- monoclinic Bi2YSbO6 in P2/c, No. 13: r2SCAN+U volume 17.0 Å³ per atom
- orthorhombic In2PdY in Cmcm, No. 63, (010) slab, different surface termination: r²SCAN surface energy 1.06 J/m²
- monoclinic V3InO8 in P2_1/m, No. 11: r²SCAN shear modulus 14 GPa, Young's modulus 35 GPa
- kesterite InZn2CuS4: HSE06 calculated least direct gap 2.02 eV, calculated band gap with spin-orbit coupling 2.01 eV
- perovskite GaYO3 in Pnma, No. 62: HSE06 calculated least direct gap 5.82 eV
- monoclinic Ge2SiN4 in P2_1/m, No. 11: r²SCAN bulk modulus 217 GPa
- rhombohedral Sn5Ga3Ir8Ta8Li3 in R3m, No. 160, (10-11) slab: r²SCAN (remark: may be polar) surface energy 1.96 J/m²
- triclinic OsCr7Pb8O32 in P1, No. 1: r²SCAN (remark: the magnetic order is undecided) largest atomic moment 0.64 μB, magnetisation 0.03 T, lead of parallel spins over the best other order 0.0 meV per magnetic atom
- tetragonal TiSiAs in P4/nmm, No. 129: r²SCAN bulk modulus 135 GPa
- orthorhombic MoNi2O6 in Pbcn, No. 60: r2SCAN+U net magnetic moment 0.00 μB per atom
- tetragonal Pt5LuSi in P4/mmm, No. 123: r²SCAN shear modulus 84 GPa, Young's modulus 222 GPa
- tetragonal Al4Gd2CaSiO12 in I4_1/acd, No. 142: r²SCAN shear modulus 106 GPa, Young's modulus 265 GPa
- rhombohedral Re2Mn3O10 in R-3m, No. 166: r2SCAN+rVV10 density 4.82 g/cm³, energy above competing phases 164 meV/atom, cohesive energy 5.44 eV/atom
- MnB2 in P6/mmm: GGA-PBEsol shear modulus 181 GPa, Young's modulus 441 GPa
- CuFeS2 in I-42d: r²SCAN net magnetic moment 0.00 μB per atom
- trigonal CuGeSbI3 in P-3m1, No. 164: r²SCAN volume 34.4 Å³ per atom
- TlGeTeO6 in P312: r2SCAN+rVV10 bulk modulus 93 GPa
- Ti8B16H in P3m1: r²SCAN density 4.48 g/cm³, cohesive energy 6.56 eV/atom, states at Fermi level 0.168 per eV per atom
- MgAl2O4 in P2/c, (11-2) surface: r²SCAN (remark: may be polar) surface energy 2.13 J/m² [measured: MgAl2O4 (spinel, Fd-3m): mean surface energy 1.8 J/m² (surface enthalpy, derived indirectly, oxide melt solution calorimetry)]
- Co6Ir4Zn2Ga7Al in C2/m: GGA-PBEsol shear modulus 98 GPa, Young's modulus 256 GPa
- tetragonal Pt2Ni4Ta3 in I4/mmm, No. 139: r²SCAN shear modulus 77 GPa, Young's modulus 210 GPa
- Co3W2Si Laves phase: r²SCAN spin polarisation of the current, negative for the minority spin 17 %, lowest plasma frequency of any direction 2.66 eV, highest plasma frequency of any direction 3.32 eV, resistivity times mean free path 13.9 10⁻¹⁶ Ω m², resistivity times mean free path, along the best axis 11.3 10⁻¹⁶ Ω m², resistivity times mean free path, along the worst axis 15.8 10⁻¹⁶ Ω m²
- hexagonal Ga2Ho in P6/mmm, No. 191: HSE06 (remark: 4f moments left out) net magnetic moment 0.00 μB per atom
- orthorhombic Ir2MnTh2 in Immm, No. 71: r²SCAN density 13.86 g/cm³, energy above competing phases 84 meV/atom, cohesive energy 6.64 eV/atom, states at Fermi level 0.59 per eV per atom
- monoclinic Ga2Zn2S5 in C2, No. 5: r2SCAN+rVV10 shear modulus 31 GPa, Young's modulus 78 GPa
- rhombohedral W3V2O14 in R-3m, No. 166: DD-RSH-CAM with spin-orbit coupling calculated band gap 3.01 eV
- orthorhombic Ti7N8 in Cmmm, No. 65: r²SCAN mean surface energy of the equilibrium shape 1.23 J/m², share of the equilibrium shape on its main form of face 72 %, flatness of the equilibrium shape 1, elongation of the equilibrium shape 1.26, sphericity of the equilibrium shape 0.80, formation energy of a 5 nm particle -1.713 eV per atom
- triclinic NbNiO4 in P-1, No. 2: HSE06 calculated band gap 2.02 eV
- trigonal Ti2Zn3Se3S4 in P-3, No. 147: r²SCAN volume 23.0 Å³ per atom
- tetragonal AlPt3 in P4/mbm, No. 127, (101) slab: r²SCAN (remark: on (101), with the saddle 0.26 eV below the gas) barrier to splitting gaseous H2O in r2SCAN 0.00 eV
- trigonal AuZn2YO4 in P-3m1, No. 164: r²SCAN shear modulus 35 GPa, Young's modulus 97 GPa
- monoclinic PbO2 in Pm, No. 6: r²SCAN (remark: the magnetic order is undecided) largest atomic moment 0.12 μB, magnetisation 0.00 T, size of the spin polarisation at Fermi level 81 %